According to G0W0@HSE06 (with r2SCAN's spin-orbit coupling added), NbTlI3Br3 (R3, No. 146) (start: HSE06) has a min. Eg^dir (G0W0+SOC, HSE06 start) of 1.72 eV and a G0W0+SOC offset of the lowest direct gap above the band gap (HSE06 starting point) of 0.00 eV.
According to G0W0@HSE06 (with r2SCAN's spin-orbit coupling added), wurtzite beryllium telluride (start: HSE06) has a min. Eg^dir (G0W0+SOC, HSE06 start) of 3.87 eV and a G0W0+SOC offset of the lowest direct gap above the band gap (HSE06 starting point) of 0.67 eV.